Simulation summary

Compound & Symmetry & Functional & Remark & top zone-centre optical mode [cm^-1] \\
\hline
Ba2Al2O5 & Imma & r²SCAN & has imaginary modes; without LO-TO splitting & 927 \\
Ca4Mg[B4O6(OH)6](CO3)2 & C2/m & r2SCAN+rVV10 & has imaginary modes; without LO-TO splitting & 3863 \\
C$_{7}$H$_{2}$NBr$_{2}$Cl & P2$_{1}$/m & r2SCAN+rVV10 & without LO-TO splitting & 3210 \\
monoclinic AlNbO4 & C2/m & r²SCAN & without LO-TO splitting & 945 \\